- ordered Hf2Fe2IrRhAl1.5In0.5 [Fmm2, orthorhombic]: TPSS (remark: doubtful: it includes the strain energy of another functional's geometry) ΔH_mix relative to Hf2Fe2IrRhAl2 (P-4m2) and Hf2Fe2IrRhIn2 (P-4m2) 4.680 meV/atom